## Bi2Sb2S3Te3, Pb substituting for Sb (site 1 of 2) in a sheet, 1 in 4
PW91 results
remark: doubtful
cell spin magnetic moment: 0.330 μB
maximum local spin moment: 0.072 μB

## cubic calcium fluoride, neutral vacant fluorine site (VF), 24-site supercell
PBEsol results
cell spin magnetic moment: 1 μB
maximum local spin moment: 0.028 μB

## SnSi5 [P31m], neutral vacant silicon site (VSi) (site 5 of 5), 36-site supercell
PW91 results
remark: doubtful
cell spin magnetic moment: 0.250 μB
maximum local spin moment: 0.035 μB

## HgZnSSe [R3m], neutral vacant zinc site (VZn) (next to 4 S), 48-site supercell
PBEsol results
remark: doubtful
cell spin magnetic moment: 0.485 μB
maximum local spin moment: 0.042 μB

## Sn2GeSiO8 [Imm2], bismuth incorporated on the tin sublattice (BiSn) (site 2 of 2), 16.7% Bi-doped
r2SCAN results
remark: doubtful
cell spin magnetic moment: 0.496 μB
maximum local spin moment: 0.111 μB

## ordered GaSe0.75S0.25 [P3m1], mercury incorporated on the gallium sublattice (HgGa) (site 2 of 4), 1-in-16 replacement
r²SCAN+D3(BJ) results
remark: doubtful: the moment doesn't fit the electron count, so bands are partly filled on this k-mesh
cell spin magnetic moment: 0.556 μB
maximum local spin moment: 0.031 μB

## willemite-II Si3N4 [I-43d], neutral N vacancy, 28-atom cell
r2SCAN results
cell spin magnetic moment: 1 μB
maximum local spin moment: 0.103 μB

## K3As (potassium arsenide) [P63/mmc], selenium incorporated on the arsenic sublattice (SeAs), 1-in-6 replacement
SCAN results
remark: doubtful: the moment doesn't fit the electron count, so bands are partly filled on this k-mesh
cell spin magnetic moment: 0.750 μB
maximum local spin moment: 0.018 μB

## Li2ZrN2 (lithium zirconium nitride) [P-3m1], neutral vacant zirconium site (VZr), 45-site supercell
PBE results
remark: doubtful: the moment doesn't fit the electron count, so bands are partly filled on this k-mesh
cell spin magnetic moment: 1.874 μB
maximum local spin moment: 0.175 μB

## CdSnF6 [R-3], neutral Sn vacancy, under +1.2% of biaxial strain in the (0001) plane, 32-atom cell
PBE results
remark: doubtful
cell spin magnetic moment: 4.001 μB

## ordered In0.25Ga0.75N [P3m1], iron incorporated on the gallium sublattice (FeGa) (site 3 of 3), 1-in-12 replacement
PBEsol results
cell spin magnetic moment: 5.002 μB
maximum local spin moment: 3.715 μB

## B1 cadmium oxide, phosphorus incorporated on the oxygen sublattice (PO), 1-in-16 replacement
LDA results
remark: doubtful: the moment doesn't fit the electron count, so bands are partly filled on this k-mesh
cell spin magnetic moment: 0.852 μB
maximum local spin moment: 0.131 μB